TlAc₂US₆ in R3
functional: r²SCAN+rVV10
conduction-band density-of-states effective mass: 8.0 m₀
Nc at 300 K: 5.7e+20 cm⁻³
ΔE to next CB (same spin): 0.00 eV
mh: 1.7 m₀
hole DOS effective mass: 1.8 m₀
effective density of states at the valence band edge at 300 K: 5.9e+19 cm⁻³

Cs₂YP₂S₇ in C2
functional: r²SCAN+rVV10
EFG tensor eigenvalue Vzz for Y: -5.58 ×10²¹ V/m²
quadrupole asymmetry parameter for yttrium: 0.35

HfTi₂Ir₂In₃ in Amm2
functional: r²SCAN
calculated band gap: 0.00 eV

Sc₂MgPt₂ in P4/mbm
functional: r²SCAN
R(450 nm): 47 %
R(550 nm): 50 %
R(633 nm): 61 %
R(650 nm): 62 %